First-principles data

According to PET-OMat-S (machine-learned potential), SrMnPb2 in P4/nmm (remark: without LO-TO splitting) has a top optical phonon of 166 cm⁻¹.
According to DFT (LDA), AgMg2GaSe4 in Pmn21 (+3.6% biaxial strain in the (010) plane, other dimensions held) has a calculated band gap of 1.07 eV.